crystal & space group & functional & result \\
\hline
hexagonal Mn$_{5}$Si$_{3}$ & - & DFT-r2SCAN & √⟨u²⟩ per Cartesian component for Mn at 298 K 0.070 Å; √⟨u²⟩ per Cartesian component for Si at 298 K 0.070 Å \\
AgP$_{2}$S$_{6}$V & No. 13 & r²SCAN+rVV10 & √⟨u²⟩ per Cartesian component for Ag at 298 K 0.219 Å; √⟨u²⟩ per Cartesian component for V at 298 K 0.109 Å; √⟨u²⟩ per Cartesian component for P at 298 K 0.105 Å; √⟨u²⟩ per Cartesian component for S at 298 K 0.124 Å \\
Al$_{2}$Ca$_{5}$Sb$_{6}$ & No. 55 & r²SCAN+rVV10 & √⟨u²⟩ per Cartesian component for Ca at 298 K 0.110 Å; √⟨u²⟩ per Cartesian component for Al at 298 K 0.106 Å; √⟨u²⟩ per Cartesian component for Sb at 298 K 0.101 Å \\
GdNbO$_{4}$ (gadolinium niobate) & No. 13 & DFT-r2SCAN & √⟨u²⟩ per Cartesian component for Gd at 298 K 0.064 Å; √⟨u²⟩ per Cartesian component for Nb at 298 K 0.059 Å; √⟨u²⟩ per Cartesian component for O at 298 K 0.079 Å \\
Co$_{3}$Pt$_{5}$ & No. 65 & DFT-r2SCAN & √⟨u²⟩ per Cartesian component for Co at 298 K 0.074 Å; √⟨u²⟩ per Cartesian component for Pt at 298 K 0.062 Å \\
PtSiSb & Pbca & DFT-r2SCAN & √⟨u²⟩ per Cartesian component for Pt at 298 K 0.059 Å; √⟨u²⟩ per Cartesian component for Si at 298 K 0.071 Å; √⟨u²⟩ per Cartesian component for Sb at 298 K 0.065 Å \\
InNaO$_{6}$Si$_{2}$ pyroxene & - & DFT-r2SCAN & √⟨u²⟩ per Cartesian component for Na at 298 K 0.131 Å; √⟨u²⟩ per Cartesian component for In at 298 K 0.067 Å; √⟨u²⟩ per Cartesian component for Si at 298 K 0.065 Å; √⟨u²⟩ per Cartesian component for O at 298 K 0.085 Å \\
NaSH & P21/m & DFT-r2SCAN & √⟨u²⟩ per Cartesian component for Na at 298 K 0.175 Å; √⟨u²⟩ per Cartesian component for H at 298 K 0.252 Å; √⟨u²⟩ per Cartesian component for S at 298 K 0.149 Å \\
CuTi$_{2}$ & No. 139 & DFT-r2SCAN & √⟨u²⟩ per Cartesian component for Ti at 298 K 0.072 Å; √⟨u²⟩ per Cartesian component for Cu at 298 K 0.100 Å \\
BaTe$_{4}$Y$_{2}$ & No. 63 & r²SCAN+rVV10 & √⟨u²⟩ per Cartesian component for Ba at 298 K 0.128 Å; √⟨u²⟩ per Cartesian component for Y at 298 K 0.106 Å; √⟨u²⟩ per Cartesian component for Te at 298 K 0.116 Å \\
Bi2WO4(TeO3)2 & C2/c & r²SCAN+rVV10 & √⟨u²⟩ per Cartesian component for Bi at 298 K 0.088 Å; √⟨u²⟩ per Cartesian component for W at 298 K 0.076 Å; √⟨u²⟩ per Cartesian component for Te at 298 K 0.079 Å; √⟨u²⟩ per Cartesian component for O at 298 K 0.105 Å \\
CuLaSTe & No. 14 & DFT-r2SCAN & √⟨u²⟩ per Cartesian component for La at 298 K 0.090 Å; √⟨u²⟩ per Cartesian component for Cu at 298 K 0.118 Å; √⟨u²⟩ per Cartesian component for Te at 298 K 0.092 Å; √⟨u²⟩ per Cartesian component for S at 298 K 0.090 Å \\
AlCrSnO6 & P42nm & r²SCAN+U & √⟨u²⟩ per Cartesian component for Al at 298 K 0.062 Å; √⟨u²⟩ per Cartesian component for Cr at 298 K 0.058 Å; √⟨u²⟩ per Cartesian component for Sn at 298 K 0.058 Å; √⟨u²⟩ per Cartesian component for O at 298 K 0.068 Å \\
Al$_{2}$Ba$_{3}$P$_{4}$ & No. 15 & r²SCAN+rVV10 & √⟨u²⟩ per Cartesian component for Ba at 298 K 0.118 Å; √⟨u²⟩ per Cartesian component for Al at 298 K 0.094 Å; √⟨u²⟩ per Cartesian component for P at 298 K 0.102 Å \\
CoF$_{4}$Zn & No. 14 & r²SCAN+U & √⟨u²⟩ per Cartesian component for Zn at 298 K 0.085 Å; √⟨u²⟩ per Cartesian component for Co at 298 K 0.081 Å; √⟨u²⟩ per Cartesian component for F at 298 K 0.107 Å \\
O$_{5}$Sn$_{2}$W & No. 14 & r²SCAN+rVV10 & √⟨u²⟩ per Cartesian component for Sn at 298 K 0.111 Å; √⟨u²⟩ per Cartesian component for W at 298 K 0.089 Å; √⟨u²⟩ per Cartesian component for O at 298 K 0.115 Å \\
Bi$_{2}$Li$_{8}$O$_{10}$Pd & No. 12 & DFT-r2SCAN & √⟨u²⟩ per Cartesian component for Li at 298 K 0.124 Å; √⟨u²⟩ per Cartesian component for Bi at 298 K 0.062 Å; √⟨u²⟩ per Cartesian component for Pd at 298 K 0.074 Å; √⟨u²⟩ per Cartesian component for O at 298 K 0.093 Å \\
AlHSiSr & No. 156 & DFT-r2SCAN & √⟨u²⟩ per Cartesian component for Sr at 298 K 0.095 Å; √⟨u²⟩ per Cartesian component for Al at 298 K 0.086 Å; √⟨u²⟩ per Cartesian component for Si at 298 K 0.090 Å; √⟨u²⟩ per Cartesian component for H at 298 K 0.149 Å \\
BaFSe$_{2}$Y & No. 123 & r²SCAN+rVV10 & √⟨u²⟩ per Cartesian component for Ba at 298 K 0.145 Å; √⟨u²⟩ per Cartesian component for Y at 298 K 0.080 Å; √⟨u²⟩ per Cartesian component for Se at 298 K 0.127 Å; √⟨u²⟩ per Cartesian component for F at 298 K 0.185 Å \\
triclinic nickel metavanadate & - & r²SCAN+U & √⟨u²⟩ per Cartesian component for Ni at 298 K 0.071 Å; √⟨u²⟩ per Cartesian component for V at 298 K 0.066 Å; √⟨u²⟩ per Cartesian component for O at 298 K 0.084 Å \\
F$_{5}$MoSr & No. 15 & r²SCAN+U & √⟨u²⟩ per Cartesian component for Sr at 298 K 0.094 Å; √⟨u²⟩ per Cartesian component for Mo at 298 K 0.085 Å; √⟨u²⟩ per Cartesian component for F at 298 K 0.163 Å \\
Sr4BiAsO & I4mm & r²SCAN+rVV10 & √⟨u²⟩ per Cartesian component for Sr at 298 K 0.112 Å; √⟨u²⟩ per Cartesian component for Bi at 298 K 0.098 Å; √⟨u²⟩ per Cartesian component for As at 298 K 0.102 Å; √⟨u²⟩ per Cartesian component for O at 298 K 0.097 Å \\
Ba$_{4}$HfO$_{6}$ & No. 167 & DFT-r2SCAN & √⟨u²⟩ per Cartesian component for Ba at 298 K 0.096 Å; √⟨u²⟩ per Cartesian component for Hf at 298 K 0.070 Å; √⟨u²⟩ per Cartesian component for O at 298 K 0.099 Å \\
GaPt$_{2}$SbZr$_{2}$ & No. 122 & DFT-r2SCAN & √⟨u²⟩ per Cartesian component for Zr at 298 K 0.063 Å; √⟨u²⟩ per Cartesian component for Pt at 298 K 0.066 Å; √⟨u²⟩ per Cartesian component for Ga at 298 K 0.076 Å; √⟨u²⟩ per Cartesian component for Sb at 298 K 0.065 Å \\
BaINSr & No. 166 & r²SCAN+rVV10 & √⟨u²⟩ per Cartesian component for Ba at 298 K 0.102 Å; √⟨u²⟩ per Cartesian component for Sr at 298 K 0.100 Å; √⟨u²⟩ per Cartesian component for N at 298 K 0.116 Å; √⟨u²⟩ per Cartesian component for I at 298 K 0.112 Å \\
GeO$_{4}$Ti & No. 119 & DFT-r2SCAN & √⟨u²⟩ per Cartesian component for Ti at 298 K 0.057 Å; √⟨u²⟩ per Cartesian component for Ge at 298 K 0.057 Å; √⟨u²⟩ per Cartesian component for O at 298 K 0.075 Å \\
perovskite potassium cobalt trifluoride & - & r²SCAN+U & √⟨u²⟩ per Cartesian component for K at 298 K 0.121 Å; √⟨u²⟩ per Cartesian component for Co at 298 K 0.073 Å; √⟨u²⟩ per Cartesian component for F at 298 K 0.126 Å \\
CuAl2-type iron distannide & - & DFT-r2SCAN & √⟨u²⟩ per Cartesian component for Fe at 298 K 0.078 Å; √⟨u²⟩ per Cartesian component for Sn at 298 K 0.083 Å \\
Fe7Co & Im-3m & DFT-r2SCAN & √⟨u²⟩ per Cartesian component for Fe at 298 K 0.066 Å; √⟨u²⟩ per Cartesian component for Co at 298 K 0.064 Å \\
As$_{2}$Ca$_{2}$Zn & No. 36 & DFT-r2SCAN & √⟨u²⟩ per Cartesian component for Ca at 298 K 0.106 Å; √⟨u²⟩ per Cartesian component for Zn at 298 K 0.106 Å; √⟨u²⟩ per Cartesian component for As at 298 K 0.093 Å \\
chalcopyrite AGSe & - & r²SCAN+rVV10 & √⟨u²⟩ per Cartesian component for Ag at 298 K 0.192 Å; √⟨u²⟩ per Cartesian component for Ga at 298 K 0.120 Å; √⟨u²⟩ per Cartesian component for Se at 298 K 0.132 Å \\
Mg$_{2}$NiO$_{3}$ & No. 71 & r²SCAN+U & √⟨u²⟩ per Cartesian component for Mg at 298 K 0.063 Å; √⟨u²⟩ per Cartesian component for Ni at 298 K 0.058 Å; √⟨u²⟩ per Cartesian component for O at 298 K 0.063 Å \\